First-principles data

With DFT-HSE06, we obtain for AlIrCl6 (C2) a theoretical band gap of 3.75 eV.
With r²SCAN+rVV10, we obtain for Ba3Zr2S7 (Pnma) a formation energy of -2.21 eV per atom.
With r²SCAN+rVV10, we obtain for the (010) surface of As4S4 (C2/c) a surface energy of 0.19 J/m².
With r²SCAN+U, we obtain for Ag8Mn7ThF48 (P-1) a volume of 13.2 Å³ per atom.
Calculations on CrPaO5 (P21/c) with DFT-r2SCAN yield an energy to give off O2 of 0.72 eV per molecule and a mass that the first step gives off as O2 of 2.2 %.
Calculations on ScMn2Co2Ni2Sb3 (I-4m2) with DFT-r2SCAN yield a bulk modulus of 124 GPa.
With DFT-r2SCAN, we obtain for the (101) surface of SrMo4Re2Se8 (P-1) a surface energy of 0.45 J/m².
Calculations on In2Se7 (P21/c) with r²SCAN+D4 yield an exfoliation energy of 15.0 meV/Å².
Calculations on La2RuCu2 (Cmcm) with DFT-r2SCAN yield a density of 7.68 g/cm³, an energy above competing phases of 39 meV/atom, a cohesive energy of 4.57 eV/atom and a states at Fermi level of 0.60 per eV per atom.
Calculations on the (001) surface of Ni13Pd2 (P-1) with DFT-r2SCAN yield a work function of 4.56 eV.
Calculations on BaTa2O6 (P63/mcm) with DFT-r2SCAN yield a shear modulus of 37 GPa and a Young's modulus of 99 GPa.
Calculations on the (110) surface of trirutile Ta2VO6 (slab: large) with the study of adsorption in HSE06+D4 (starting from r²SCAN+rVV10's structures) yield an adsorption energy of H by HSE06+D4 of -0.11 eV.
Calculations on Cs2PdS (Cmcm) with DFT-HSE06 yield a net magnetic moment of 0.00 μB per atom.
Calculations on Zn3N2 (P63mc) with DFT-r2SCAN yield a volume of 12.9 Å³ per atom.
Calculations on MgZn7O8 (P3m1) with DFT-r2SCAN yield a density of 5.36 g/cm³, an energy above competing phases of 12 meV/atom and a cohesive energy of 3.96 eV/atom.
With r²SCAN, with the LDA for the positron, we obtain for V2SiO4 (Fd-3m) a positron lifetime in the perfect crystal of 131 ps.
With r²SCAN+U+rVV10, we obtain for CoTa2F12·2H2O (P-1) a bulk modulus of 19 GPa.
Calculations on InAlAs2 (Pca21) with the study of doping limits (r²SCAN, against HSE06's band edges) yield a n-type doping limit below the conduction-band bottom of -0.47 eV and a p-type doping limit above the valence-band top of -0.37 eV.
Calculations on β-Li3PO4 with DFT-r2SCAN yield a shear modulus of 46 GPa and a Young's modulus of 115 GPa.
With DFT-r2SCAN, we obtain for NaSrP (F-43m) a density of 2.70 g/cm³ and a cohesive energy of 3.06 eV/atom.
Calculations on the (010) surface of CaMgAl2Si2N6 (Pc) with DFT-r2SCAN yield a surface energy of 1.57 J/m².
Calculations on RbKTa2O6 (Fm-3m) with DFT-r2SCAN yield a bulk modulus of 207 GPa.
With r²SCAN+rVV10, we obtain for NdAsSe (Pnma) a density of 6.84 g/cm³, an energy above competing phases of -85 meV/atom and a states at Fermi level of 0.00 per eV per atom.
Calculations on Ba3InN3 (P63/m) with DFT-r2SCAN yield a shear modulus of 27 GPa and a Young's modulus of 69 GPa.
Calculations on Zn3(BO3)2 (Pnnm) with DFT-r2SCAN yield a binding energy of a hydrogen-like donor of 57.7 meV, an orbital radius of a hydrogen-like donor of 11.0 Å and a static permittivity that screens a point charge of 11.5.
Calculations on TlCo3O6 (Cmcm) with DFT-r2SCAN yield a formation energy of -1.18 eV per atom.
With HSE06+D3, we obtain for Bi3GaAl2Mo2Se13 (P312) a formation energy of -0.59 eV per atom.
With r²SCAN+U, we obtain for CuTa16Mo7O48 (P1) a bulk modulus of 173 GPa.
With r²SCANh, we obtain for CuMg31Ti7NbN32 (P1) a volume of 11.8 Å³ per atom.
With DFT-r2SCAN, we obtain for RaHf8C2N8 (P2/m) a formation energy of -1.68 eV per atom.
Calculations on Sc2RhIn (Fm-3m) with DFT-r2SCAN yield a volume of 19.4 Å³ per atom.
With r²SCAN+rVV10, we obtain for Ga2AlTe3 (C2/m) a net magnetic moment of 0.00 μB per atom.